DFT results

Q: What does HSE06 give for BiCeH$_2$Ni (P6$_3$/mmc)?
A: The calculated band-gap energy is 0.00 eV.

Task: estimate the r2SCAN result for Pd$_2$SrZn$_2$ (I4/mmm).
Answer: unscreened Drude plasma energy 4.31 eV, minimum unscreened ħω_p over polarizations 3.51 eV, lowest-energy plasmon 10.43 eV, −ε$_1$/ε$_2$ at 633 nm 1.0, α$_s$ (opaque sample) 32 % and visible light transmittance of a 10 nm film 38 %

Task: estimate the r2SCAN result for Al$_4$Cu$_3$Y$_2$Zn (P$\bar{4}$m2).
Answer: shortest Cu–Al distance 2.37 angstrom, shortest Zn–Al distance 2.49 angstrom and shortest Y–Al distance 3.14 angstrom

Task: estimate the r²SCAN+U result for Ba$_2$Cu$_2$F$_{12}$Ni (P$\bar{1}$).
Answer: mean atomic volume 13.2 Å³ per atom